Calculated properties

[r2SCAN+rVV10 on rev-vdW-DF2 geometries] β-Si3N4(0001) substrate with 6.0 OH sites/nm² and 6.0 NH sites/nm², ordered monolayer of the silanetriol C11H24O3Si (O-H* + R-Si(OH)3 → O-Si(OH)2R* + H2O, R = undec-10-enyl), 1-molecule cell, 2 molecules/nm² (remark: this kind of calculation missed its lab check; such changes were mostly too negative; the silanes aren't cross-linked): work function change upon coating (vacuum level shift, no band bending) = -0.36 eV